First-principles data

| Compound | Symmetry | Theory | Remark | ΔH_mix relative to K2O (P42/mnm) and Na2O (P42/mnm) [meV per atom] |
|---|---|---|---|---|
| KNaO | Cmmm, no. 65 | PBEsol+D3(BJ) | doubtful: it includes the strain energy of another functional's geometry | 11.66 |